Calculated properties

crystal  symmetry  case  theory  remark  result
chalcopyrite copper gallium sulfide  #122  -3% uniaxial deformation along [110], cell otherwise fixed  GGA-PBEsol  doubtful: two programs disagree under PBEsol  strain-induced change in total energy 8.202 meV atom⁻¹
C8H8O2S2  P-1  -  r²SCAN  doubtful: it includes the strain energy of another functional's geometry  ΔEf -0.21 eV atom⁻¹